First-principles data

| Crystal | Space group | Case | Functional | Remark | Result |
|---|---|---|---|---|---|
| diamond cubic elemental silicon | - | Zn–C complex (Zn_{Si}–C_{i}), M_tot = 0 μ_B at q = 0, M_tot = 1 μ_B at q = -1, metastable state at q = -1 | r²SCAN | it has rearranged away from the named sites; the same atoms are lower as another defect; one charge would lose its carrier to a band; other motions may carry the capture; such barriers missed their lab check, and real ones can be far lower | Marcus capture barrier (hole capture at charge -1) 2.02 eV |
| anatase TiO2 | I41/amd | Ni on Ti's site, net spin 1 μB at charge -1 and 2 μB at charge -2 | HSE | a lower electronic state was found; the host also self-traps holes; such barriers missed their lab check, and real ones can be far lower | Marcus capture barrier (hole capture at charge -2) 0.02 eV |